r2SCAN+rVV10 run on clean InN(000-1)-2×2 with In adatoms, reaction N2H4(g) → N2H3* + H* (dissociative adsorption; N2H3 goes to the In adatom and H to the N rest atom) at an adatom and the nearest rest atom (bare In and bare N), 1.30 nm² cell finished: d(N–In) at the TS (bond formed) = 2.33 Å, d(H–N) at the TS (bond formed) = 1.41 Å, TS bond length of the N–H bond that is cleaved = 1.25 Å, lower bound on the TS imaginary frequency = 1103 1/cm